Formula & System & Functional & Remark & Result \\
\hline
hydroxylated (-111) face of monoclinic-phase HfO2 bearing 2.3 terminal and 2.3 bridging OH groups per square nanometer & O atom (bonded to C, and to Hf of the surface; O-C 1.17 Å, O-surface Hf 2.52 Å; one of 2 alike) of intact adsorbed Mo(CO)6, adsorbed at a surface density of 0.76 × 10¹⁴ per cm² & HSE06 ΔSCF on r2SCAN+rVV10 geometries & its lab check passed, but had no case like this; a bond of the surface opens & O 1s core ionization energy (relative to the vacuum level of the surface with no adsorbate, calibrated using one experimental peak) 538.18 eV; O 1s core-level shift with respect to the substrate line 2.99 eV \\
am-Al2O3 with a surface OH concentration of 7.2 per nm² & O atom (in C2F3O2; bonded to C; accepting 2 H bonds from O) of reacted CF3COOH (split into C2F3O2 (on Al) and H (on O)), adsorbed at a surface density of 0.90 × 10¹⁴ per cm² & r2SCAN ΔSCF on r2SCAN+rVV10 geometries & its lab check passed, but had no case like this; one small patch, and a learned potential made the glass; the surface is metastable, as it has a lower form; other products may be lower & O 1s core ionization energy (relative to the vacuum level of the surface with no adsorbate, calibrated using one experimental peak) 537.79 eV; O 1s core-level shift with respect to the substrate line 1.76 eV; O 1s CLS in the initial-state approximation, relative to the substrate peak 1.22 eV; final-state relaxation term in BE(O 1s) − BE(substrate O 1s) 0.54 eV \\
α-cristobalite SiO2(101) with 4.9 single silanols per nm² & surface O atom (bonded to Si, and to Si of the adsorbate; 0.1 Å above the adsorbate-free surface's top heavy atom) beside the adsorbed product of the step O-SiH2(NEt2)* + N2O → O-SiH(NEt2)(OH)* + N2 (earlier: SiH2(NEt2)2 binds at O-H and loses NEt2 as HNEt2), coverage 0.61 per nm² & HSE06 ΔSCF on r2SCAN+rVV10 geometries & its lab check passed, but had no case like this; the product may have lower forms & O 1s core ionization energy (relative to the vacuum level of the surface with no adsorbate, calibrated using one experimental peak) 537.82 eV; O 1s core-level shift with respect to the substrate line -0.13 eV \\